Computed values

## α-quartz SiO2(0001) with 9.7 geminal silanols per nm², band of the O-H stretch of weakly hydrogen-bonded OH bonded to Si (one mode per cell) at the reacting site after the step O-H* + HfCl4 → O-HfCl3* + HCl, 1.4 nm² cell
PBEsol results
remark: such values missed their lab check in r2SCAN+rVV10; the product may have lower forms
harmonic frequency: 3597 cm^-1

## β-Si3N4(0001) covered with NH2 (6.0 nm⁻²) and NH (6.0 nm⁻²), band of the symmetric N-H stretch of weakly hydrogen-bonded NH2 bonded to Si (one mode per cell) at the reacting site after the step N-HfCl3* + N2H4 → N-HfCl2(NHNH2)* + HCl (earlier: HfCl4 binds at N-H and loses Cl as HCl), cell covering 1.5 square nanometres
PBEsol results
remark: such values missed their lab check in r2SCAN+rVV10; the product may have lower forms
harmonic frequency: 3397 cm^-1

## clean Mo(110), band of the in-plane vibration of H bonded to three Mo (mixed with the up-and-down vibration of H bonded to three Mo; 2 modes per cell) at the reacting site after the step SiH4 → SiH3* + H*, cell covering 1.1 square nanometres
PBEsol results
remark: such values missed their lab check in r2SCAN+rVV10; the product may have lower forms
intensity-weighted ⟨ν̃_harm⟩: 775 cm^-1

## hydroxylated α-Al2O3(0001), with 15.3 bridging OH per nm², band of the torsion of OH bonded to Hf (one mode per cell) at the reacting site before the step O-H* + O-Hf(OH)3* → (O)2Hf(OH)2* + H2O (earlier: HfCl4 binds at O-H and loses Cl as HCl, then H2O replaces the grafted group's Cl with OH, releasing HCl (three times)), 1.4 nm² cell
PBEsol results
remark: such values missed their lab check in r2SCAN+rVV10; less sure, as it couples to atoms that were held
harmonic frequency: 332 cm^-1

## CuAu-type In0.5Ga0.5As, Sn_In-H_i, In and Ga in alternate (001) planes (the real alloy is mostly random), charge 0, Cs symmetry, local vibrational mode: the 2nd highest of 3, a bend or wag of H across its bond to Sn
HSE06 at r²SCAN's lattice results
harmonic frequency calculated in the 64-atom host supercell with one k-point: 767 cm^-1

## clean Ru(0001), band of the skeletal bend at N bonded to two C and two Ru (mixed with the rock of CH3 bonded to N; the higher in wavenumber of 2 such; one mode per cell) at the reacting site before the step SiMe3* → SiMe2* + Me* (earlier: SiMe3(NMe2) dissociates at its bond to NMe2), cell covering 1.0 square nanometres
r²SCAN+rVV10 results
remark: such values missed their lab check in r2SCAN+rVV10
harmonic frequency: 511 cm^-1
harmonic frequency of the deuterated isotopologue (D replacing H): 434 cm^-1

## alpha-quartz GeO2 (space group P3121), Hf on Ge's site next to Si on Ge's site, charge 0, C1 symmetry, local vibrational mode: the highest of 9
r2SCAN results
remark: its lab check passed, but had no case like this; may lie within the host's longitudinal optical band
harmonic vibrational frequency: 1042 cm^-1
harmonic vibrational frequency with silicon-30 substituted for the defect's silicon-28 atom: 1033 cm^-1
harmonic vibrational frequency with ¹⁸O substituted for ¹⁶O at an O site 1.62 Å from the defect Si atom: 1034 cm^-1

## 4H-SiC(0001), with one OH on each top Si atom, band of the bend of OH bonded to Si (mixed with the Si-O stretch of OH bonded to Si; motion of the slab's own bonds; 7 modes per cell) at the reacting site after the step O-H* + HfCl4 → O-HfCl3* + HCl, 1.0 nm² cell
r²SCAN+rVV10 results
remark: an idealized termination; the product may have lower forms
intensity-weighted ⟨ν̃_harm⟩: 983 cm^-1
harmonic frequency of the deuterated isotopologue (D replacing H): 731 cm^-1